Simulation summary

formula  system  method  remark  result
Ar at the Σ5 (310)/[001] symmetric tilt GB in body-centred cubic Mo  1 solute atom per 0.78 nm²  DFT (r2SCAN)  not checked against measurements  free-surface segregation energy from a substitutional site in bulk Mo (negative if bound) (solute at its most stable site on either fracture surface) -8.62 eV
Co at the Mo(110)/TiN(001) coincidence interface  one solute per 0.84 nm² of interface, lattice-matched at 12:10 surface cells with a 26.2° twist, mismatch strain of -1.9% and -4.1% taken up by TiN  DFT (r2SCAN)  not checked against measurements; an idealized interface, with no sites tried inside the TiN; the fracture surfaces are metastable  free-surface segregation energy from a substitutional site in bulk Mo (negative if bound) (solute on the TiN fracture surface) 1.99 eV